At the r2SCAN + SOC level, Y₃Mg₂VS₈ (R-3m, #166) shows a magnetocrystalline anisotropy energy per unit volume of 0.0014 MJ/m³ and an E_MAE of 0.0029 meV per magnetic atom.